Simulation summary

Compound  Symmetry  Method  Calculated bandgap [eV]
scheelite-type TcNaO$_{4}$  I4$_{1}$/a  DD-r²SCANH with spin-orbit coupling  5.79